Computed values

Task: estimate the PBEsol ΔSCF on r2SCAN+rVV10 geometries result for a C atom (in a molecule with no bond to the surface; bonded to H and 2 C; one of 5 alike) of intact adsorbed SiPh(OMe)3 on (101) face of alpha-cristobalite SiO2 carrying 4.9 hydroxyls per square nanometre as single silanols (coverage 0.61 per nm²) (remark: not checked against measurements).
Answer: core-level C 1s binding-energy shift (relative to C bonded to H and 2 C in gaseous SiPh(OMe)3, 1.39 and 1.39 Å from its heavy neighbours) 0.74 eV

Task: estimate the r2SCAN ΔSCF on r2SCAN+rVV10 geometries result for a C atom (bonded to H and 2 C, and to Ru of the surface; one of 4 alike) of intact adsorbed benzotriazole on clean RuAl(110) (coverage 1.00 per nm²) (remark: not checked against measurements).
Answer: core-level C 1s binding-energy shift (relative to C bonded to H and 2 C in gaseous benzotriazole, 1.38 and 1.40 Å from its heavy neighbours, after adding the adsorbate-free surface's work function) -1.42 eV, initial-state part of the C 1s shift (relative to C bonded to H and 2 C in gaseous benzotriazole, 1.38 and 1.40 Å from its heavy neighbours, after adding the adsorbate-free surface's work function) 1.17 eV and final-state (screening) part of the C 1s shift (relative to C bonded to H and 2 C in gaseous benzotriazole, 1.38 and 1.40 Å from its heavy neighbours, after adding the adsorbate-free surface's work function) -2.59 eV

Q: What does PBEsol ΔSCF on r2SCAN+rVV10 geometries give for a C atom (in C3H9Si; bonded to 3 H and Si; one of 3 alike) of the adsorbed product of the step O-H* + SiMe3(NMe2) → O-SiMe3* + HNMe2 on hydroxylated MgO(111), with 13.1 bridging OH per nm² (coverage 1.09 per nm²) (remark: not checked against measurements; the product may have lower forms)?
A: The C 1s core-level shift relative to C bonded to 3 H and one Si in gas-phase SiMe3(NMe2) is -1.79 eV.

Task: estimate the RPBE ΔSCF on r2SCAN+rVV10 geometries result for a C atom (in C2H5N; bonded to 3 H and N) of the adsorbed product of the step NMe2* → MeN=CH2* + H* (earlier: NMe2 is adsorbed alone) on Mo(110) (clean surface) (coverage 0.89 per nm²) (remark: not checked against measurements; the product may have lower forms).
Answer: core-level C 1s binding-energy shift (relative to C bonded to 3 H and N in gaseous HNMe2, after adding the adsorbate-free surface's work function) -1.48 eV

Task: estimate the RPBE ΔSCF on r2SCAN+rVV10 geometries result for a C atom (in C10H10Co2O4; bonded to O and 2 Co, and to Ir of the surface) of reacted dicobalt hexacarbonyl tert-butylacetylene (split into C10H10Co2O4 (on Ir), CO (on Ir and O) and CO2 (with O from the slab, with no bond to the surface)) on Ir(111), with a quarter layer of O in fcc hollows (2×2) (coverage 0.98 per nm²) (remark: not checked against measurements; other products may be lower).
Answer: core-level C 1s binding-energy shift (relative to C bonded to O and Co in gaseous CCTBA, after adding the adsorbate-free surface's work function) -1.99 eV

Q: What does PBEsol ΔSCF on r2SCAN+rVV10 geometries give for a C atom (in C3H9Si; bonded to 3 H and Si; one of 3 alike) of the adsorbed product of the step S-H* + SiMe3(NMe2) → S-SiMe3* + HNMe2 on (2×1)-reconstructed Ge(100) surface with one Ge–SH and one Ge–H per dimer, all Ge–SH on the same side of the row (coverage 0.78 per nm²) (remark: not checked against measurements; the product may have lower forms)?
A: The C 1s core-level shift relative to C bonded to 3 H and one Si in gas-phase SiMe3(NMe2) is -0.86 eV.

Q: What does PBEsol ΔSCF on r2SCAN+rVV10 geometries give for a C atom (in C2H5S; bonded to 2 H, C and S) of reacted EtSH (split into C2H5S (on Ga) and H (on N)) on clean GaN(10-10) (coverage 1.01 per nm²) (remark: not checked against measurements; other products may be lower)?
A: The core-level C 1s binding-energy shift (relative to C bonded to 2 H, C and S in gaseous EtSH) is -1.77 eV.

Task: estimate the PBEsol ΔSCF on r2SCAN+rVV10 geometries result for a C atom (bonded to H, 2 C and Ru; C-C 1.45 to 1.46 Å, C-Ru 2.09 Å) of intact adsorbed Ru(EtCp)2 on Rh(111) (clean surface) (coverage 1.01 per nm²) (remark: not checked against measurements; partly dissociated, with a bond stretched by over 18%).
Answer: C 1s XPS chemical shift vs. C bonded to H, 2 C and Ru in the free Ru(EtCp)2 molecule (non-hydrogen neighbours at 1.43, 1.43 and 2.18 Å), after addition of the work function of the adsorbate-free surface -0.42 eV

Task: estimate the PBEsol ΔSCF on r2SCAN+rVV10 geometries result for a C atom (in C8H11O2Si; bonded to 3 H and O; one of 2 alike) of the adsorbed product of the step Si-H* + SiPh(OMe)3 → Si-SiPh(OMe)2* + MeOH on hydrogen-passivated Si(100)-2×1 surface with a single H on every dimer atom (coverage 0.85 per nm²) (remark: not checked against measurements; the product may have lower forms).
Answer: core-level C 1s binding-energy shift (relative to C bonded to 3 H and O in gaseous SiPh(OMe)3) -1.05 eV

Q: What does PBEsol ΔSCF on r2SCAN+rVV10 geometries give for a C atom (in C2H5Zn; bonded to 2 H, C and Zn) of the adsorbed product of the step N-H* + ZnEt2 → N-ZnEt* + C2H6 on Si3N4(0001) (β phase, NH2: 6.0 nm⁻², NH: 6.0 nm⁻²) (coverage 0.67 per nm²) (remark: not checked against measurements; the product may have lower forms)?
A: The core-level C 1s binding-energy shift (relative to C bonded to 2 H, C and Zn in gaseous ZnEt2) is -2.02 eV.

Q: What does r2SCAN ΔSCF on r2SCAN+rVV10 geometries give for a C atom (in C10H31N5Ta, which has no bond to the surface; bonded to 3 H and N; one of 10 alike) of reacted Ta(NMe2)5 (turned into C10H31N5Ta (with H from the slab, with no bond to the surface)) on Ru(0001)-(1×1)-H with H in all fcc hollows (coverage 0.99 per nm²) (remark: not checked against measurements; other products may be lower; the hole is probably overscreened in this small cell; a charge-transfer final state, so the main line may lie higher)?
A: The C 1s core-level shift (CLS) referenced to C bonded to 3 H and N in a free Ta(NMe2)5 molecule, with the adsorbate-free substrate's work function added is 0.77 eV and the final-state (screening) part of the C 1s shift (relative to C bonded to 3 H and N in gaseous Ta(NMe2)5, after adding the adsorbate-free surface's work function) is -1.60 eV.

Task: estimate the HSE06 ΔSCF on r2SCAN+rVV10 geometries result for a C atom (bonded to 3 H and C) of intact adsorbed EtOH on bare monoclinic-phase HfO2 (-111) substrate (coverage 0.76 per nm²) (remark: not checked against measurements).
Answer: core-level C 1s binding-energy shift (relative to C bonded to 3 H and C in gaseous EtOH) -0.25 eV

Task: estimate the PBEsol ΔSCF on r2SCAN+rVV10 geometries result for a C atom (bonded to H, 2 C and Ru; C-C 1.42 to 1.47 Å, C-Ru 2.17 Å) of intact adsorbed Ru(EtCp)2 on W(110) (clean surface) (coverage 0.88 per nm²) (remark: not checked against measurements; partly dissociated, with a bond stretched by over 18%).
Answer: C 1s XPS chemical shift vs. C bonded to H, 2 C and Ru in the free Ru(EtCp)2 molecule (non-hydrogen neighbours at 1.43, 1.43 and 2.18 Å), after addition of the work function of the adsorbate-free surface -0.66 eV

Task: estimate the r2SCAN ΔSCF on r2SCAN+rVV10 geometries result for a C atom (bonded to 2 H and 2 C; one of 2 alike) of intact adsorbed Ru(EtCp)2 on clean a-InGaZnO4 slab (coverage 0.86 per nm²) (remark: not checked against measurements; one small patch, and a learned potential made the glass; a bond of the surface opens).
Answer: core-level C 1s binding-energy shift (relative to C bonded to 2 H and 2 C in gaseous Ru(EtCp)2) 1.18 eV, initial-state part of the C 1s shift (relative to C bonded to 2 H and 2 C in gaseous Ru(EtCp)2) 1.90 eV and final-state (screening) part of the C 1s shift (relative to C bonded to 2 H and 2 C in gaseous Ru(EtCp)2) -0.72 eV

Q: What does PBEsol ΔSCF on r2SCAN geometries give for a substitutional Zr dopant in carbon (C) (Fd-3m) (charge 0, atom: C with 3 C at 1.51 Å and 1 Zr at 2.11 Å, 2.1 Å from the defect) (remark: such values missed their lab check)?
A: The E_B(C 1s) − E_B(C 1s, perfect crystal) is -2.10 eV.

Task: estimate the r2SCAN ΔSCF on r2SCAN+rVV10 geometries result for a C atom (bonded to 3 H and Al, and to Al of the surface) of intact adsorbed AlMe3 on clean NiAl(110) (coverage 1.08 per nm²) (remark: not checked against measurements).
Answer: ΔBE(C 1s) vs. C bonded to 3 H and Al in AlMe3(g) (adsorbate-free surface work function added) -1.27 eV, initial-state part of the C 1s shift (relative to C bonded to 3 H and Al in gaseous AlMe3, after adding the adsorbate-free surface's work function) 1.45 eV and final-state (screening) part of the C 1s shift (relative to C bonded to 3 H and Al in gaseous AlMe3, after adding the adsorbate-free surface's work function) -2.72 eV